First-principles data

crystal & system & method & remark & result \\
\hline
a free-standing (011) film of 8 cation layers cut from polar orthorhombic (Pca21) Hf0.5Zr0.5O2 & polar axis c, Hf and Zr in alternate planes, with 1 × (F⁻ added on the positive face and H⁺ added on the negative face) per 37 Å² cell & LDA on r2SCAN+rVV10 geometries & not checked against measurements & surface formation energy (mean of both faces, relative to the crystal and free HF at 0 K) 1.1 J m-2; energy with respect to the bulk monoclinic (P21/c) phase and isolated HF at 0 K 374.8 meV per cation; E_rel of the parent crystal (reference: bulk monoclinic P21/c) 43.3 meV per cation \\
slab model of the monoclinic ZrO₂ (100) surface (P21/c, free-standing, 6 cation layers) & each surface carrying 1 added H₂O per 28 Å² & one-shot HSE06 on r2SCAN+rVV10 orbitals and geometries & the same calculation in r2SCAN+rVV10 missed its lab check & surface formation energy (mean of both faces, relative to the crystal and free H2O at 0 K) 0.7 J m-2; [E(slab + n H₂O) − E(bare slab) − n E(H₂O)]/n -1.594 eV \\
vacuum-separated HfO₂ (110) slab containing 8 cation planes and constructed from the non-centrosymmetric orthorhombic structure (space group Pca2_1) & polar c axis, 1×2 supercell, clean surfaces & r2SCAN+rVV10 & not checked against measurements & surface formation energy (mean of both faces) 2.1 J m-2; energy difference E − E_m (m: bulk monoclinic P21/c phase) 634.9 meV per cation; E_rel of the parent crystal (reference: bulk monoclinic P21/c) 44.8 meV per cation; absolute vacuum-level difference between the two surfaces 0.00 eV \\